First-principles data

Formula	Space group	Theory	Formation energy from the elements [eV per atom]
Zr3Re2Ga	P-3m1	r2SCAN meta-GGA	-0.41
orthorhombic Y₂Pt₃Ge₅	Ibam	r2SCAN meta-GGA	-0.82
hexagonal LaPdIn	P6̄2m	r2SCAN+rVV10	-0.88
Pt2Mo-type MoNi2	Immm	r2SCAN+rVV10	-0.04
cubic Tc₁₂Fe₁₇	I4̄3m	r2SCAN meta-GGA	0.16
La2MnTiO6	P21/c	r2SCAN+U	-3.39
tetragonal PrNdTe	I4/mmm	rev-vdW-DF2	-1.01
Li3Cr2VO6	C2/m	r2SCAN+U	-2.43